Calculated properties

adsorbate-free Ge(001)-(2×1), reaction H2S(g) → SH* + H* (dissociative adsorption) at neighbouring atoms of two dimers in one row (bare Ge and bare Ge), 2.56 nm² supercell | r2SCAN+rVV10 | S-Ge distance at the transition state (a bond that the reaction forms): 2.40 Å | H-Ge distance at the transition state (a bond that the reaction forms): 1.85 Å | S-H distance at the transition state (a bond that the reaction breaks): 1.70 Å | lower bound on the transition state's imaginary frequency: 762 cm-1